Calculated properties

1. InSb2O4Br (space group P4/mmm, #123): M06-2X calculated maximum bandgap in the neighbourhood of the Fermi energy 4.357 eV, calculated ε(lowest unoccupied) − ε(highest occupied) 4.357 eV